DFT results

1. chlorinated monoclinic-phase HfO$_{2}$($\bar{1}$11), 2.3 nm⁻² terminal Cl plus 6.9 nm⁻² bridging Cl, recoil ejection of HfCl from the surface, kick along the outward normal to the group HfCl as a whole with ligands that it shared with its neighbours, which has 4 Hf-O, 2 Hf-Cl and 2 Cl-Hf bonds to the surface and whose Hf lies 2.16 Å below the highest atom, 1.31 nm² cell at 0 K, one trajectory after a recoil of 22.87 eV, the departing fragment being the kicked atoms with any ligands that hung on them, less any that have broken away: r2SCAN molecular dynamics (remark: may be off, as the trajectory didn't conserve energy well) force opposing the fragment's departure at 113.14 fs -2.35 eV/Å, force opposing the fragment's departure at 149.85 fs -5.68 eV/Å, force opposing the fragment's departure at 191.74 fs -5.57 eV/Å, force opposing the fragment's departure at 234.13 fs -2.33 eV/Å, force opposing the fragment's departure at 273.16 fs 2.80 eV/Å, force opposing the fragment's departure at 316.35 fs -0.55 eV/Å
2. Ni(tmeda)Cl2* + AlCl2* → Ni(tmeda)Cl* + AlCl3* on the Al-terminated Ni2Al3(10-11) surface, tmeda: tetramethylethylenediamine: harmonic transition-state theory on RPBE//rev-vdW-DF2 base-10 logarithm of the per-site forward rate constant in s⁻¹ at 200 °C and unit coverages 7.9, base-10 logarithm of the per-site forward rate constant in s⁻¹ at 300 °C and unit coverages 8.7, base-10 logarithm of the per-site forward rate constant in s⁻¹ at 400 °C and unit coverages 9.3, 300 °C reverse rate constant per site at unit coverages, log10(k/s⁻¹) 2.0